Calculated properties

With PBEsol, we obtain for monoclinic HfO2 (P2_1/c) (+0.75% biaxial strain in the (001) plane) a longest distance from Hf to its first shell of neighbours of 2.229 Å and a strain normal to the (001) plane of -0.676 %.

Calculations on Hf2TiSnO8 (Immm) (+1.5% uniaxial strain along [010]) with PBEsol yield a longest distance from Hf to its first shell of neighbours of 2.086 Å and a mean transverse strain of -0.229 %.

With PBE, we obtain for Hf3SnO8 (Pmm2) (-2% uniaxial strain along [100]) a longest distance from Hf to its first shell of neighbours of 2.095 Å and a mean transverse strain of 0.819 %.

With PBE, we obtain for HfZrGe2O8 (Pmmm) (-1% biaxial strain in the (001) plane) a longest distance from Hf to its first shell of neighbours of 2.065 Å and a strain normal to the (001) plane of 0.355 %.

Calculations on HfVMn (Imma) (-1% uniaxial strain along [001]) with PBE yield a longest distance from Hf to its first shell of neighbours of 3.098 Å and a mean transverse strain of 0.368 %.

With PBEsol, we obtain for HfTa3Si4 (Pmmm) (at 20 GPa) a longest distance from Hf to its first shell of neighbours of 2.892 Å and a change in volume of -9.126 %.

With PBE, we obtain for HfZr2Ni3Al3 (Amm2) (+1.5% biaxial strain in the (001) plane) a longest distance from Hf to its first shell of neighbours of 3.030 Å and a strain normal to the (001) plane of -1.406 %.

With r2SCAN, we obtain for Hf2WVO8 (Cmmm) (+1% biaxial strain in the (100) plane) a longest distance from Hf to its first shell of neighbours of 2.124 Å and a strain normal to the (100) plane of -0.364 %.

With r2SCAN, we obtain for HfSn3O8 (C222) (-0.75% biaxial strain in the (001) plane) a longest distance from Hf to its first shell of neighbours of 2.104 Å and a strain normal to the (001) plane of 0.889 %.

Calculations on HfCoNi2Si4 (Pm) (+1.6% uniaxial strain along [100]) with PBE yield a longest distance from Hf to its first shell of neighbours of 3.390 Å and a mean transverse strain of -0.602 %.

Calculations on HfTiN2 (C2) (+1.2% biaxial strain in the (001) plane) with PBEsol yield a longest distance from Hf to its first shell of neighbours of 2.237 Å and a strain normal to the (001) plane of -0.930 %.

With r2SCAN, we obtain for HfTi2IrSi4 (Pm) (-1.2% biaxial strain in the (001) plane) a longest distance from Hf to its first shell of neighbours of 2.799 Å and a strain normal to the (001) plane of 1.679 %.

With r2SCAN, we obtain for Hf2Zr3VN6 (C2) (-1.5% uniaxial strain along [010]) a longest distance from Hf to its first shell of neighbours of 2.251 Å and a mean transverse strain of 0.429 %.

With PBE, we obtain for HfWO4 (P2_1) (+1.5% biaxial strain in the (001) plane) a longest distance from Hf to its first shell of neighbours of 2.214 Å and a strain normal to the (001) plane of -1.556 %.

With PBE, we obtain for GeHfO4 (Cmmm) (-1.6% uniaxial strain along [001]) a longest distance from Hf to its first shell of neighbours of 2.127 Å and a mean transverse strain of 0.498 %.

With PBEsol, we obtain for Ti2TaHfSi4 (Pmmm) (+1% biaxial strain in the (001) plane) a longest distance from Hf to its first shell of neighbours of 2.935 Å and a strain normal to the (001) plane of -0.980 %.